Simulation summary

Formula & System & Functional & Remark & Result \\
\hline
carbon on the oxygen site with added hydrogen near the interface of a-SiO$_{2}$ on a-InGaZnO$_{4}$ & 1.7 Å into the amorphous InGaZnO4 from interface 1 & DFT-r2SCAN & one site in one model; the passivant doesn't stay bonded at the defect; its depth differs with its charge; not checked against measurements & energy gain on capture of a free H atom (positive if bound) without change of the charge state 0 3.62 eV \\
P on Si's site with added H near the interface of HfO2/SiO2 on Si(001) & 3.1 Å into the Si from interface 1, the upper (001) face of Si against SiO2 & HISS & one site in one model; not checked against measurements & energy gain on capture of a free H atom (positive if bound) without change of the charge state +1 0.81 eV \\